Calculated properties

Compound & System & Theory & Remark & Etch product desorption energy [eV] \\
\hline
(10-14) surface of MnCl$_2$ & reaction Mn(NMe3)* + 2 Cl* → Mn vacancy + MnCl2(NMe3)(g) at a top Mn atom (originally bonded to 5 Cl), 1.58 nm² cell & HSE06-D3(BJ)//r²SCAN+rVV10 & not checked against measurements & 2.96 \\
(-111)-oriented β-ZrF$_4$ surface & reaction Zr(NMe2)3* + F* → Zr vacancy + ZrF(NMe2)3(g) at a top Zr atom (originally bonded to 6 F), 1.80 nm² cell & RPBE//r²SCAN+rVV10 & not checked against measurements; a state may be metastable & -0.20 \\
YF$_3$(010) carrying one additional YF$_3$ formula unit & reaction Y(acac)2* + F* → YF(acac)2(g) at the added Y atom (originally bonded to 6 F), 1.66 nm² cell & rev-vdW-DF2//r²SCAN+rVV10 & not checked against measurements & 2.09 \\
fluorine-terminated rutile SnO$_2$(110) at 9.3 F nm⁻² & reaction Sn(SCH3)4* → Sn vacancy + Sn(SCH3)4(g) at a top Sn atom (originally bonded to 5 O and 1 F), 1.29 nm² cell & rev-vdW-DF2//r²SCAN+rVV10 & not checked against measurements; a state may be metastable; sensitive to the slab's thickness & 2.15 \\